Task: estimate the r2SCAN result for single hydrogen atom at an oxygen vacancy site in a-InGaZnO4 (n-type limit (E_F at the CBM), references ½O2 and ½H2) (remark: a learned potential made the glass; not checked against measurements; some of its traps are shallow in r2SCAN, and may ionise in a larger cell).
Answer: standard deviation over sites of the formation energy (charge -1) 0.46 eV